Computed values

Q: What does PBEsol give for MgPb4Se2S3 [Imm2, #44] (remark: doubtful)?
A: The mean electronic dielectric constant ε∞ is 15.82 and the zero-frequency electronic refractive index (directional average) is 3.978.

Task: estimate the OFR2 result for HfSnGe2O8 [Cmmm, #65] (remark: doubtful: it includes the strain energy of another functional's geometry).
Answer: ΔHf -2.1 eV/atom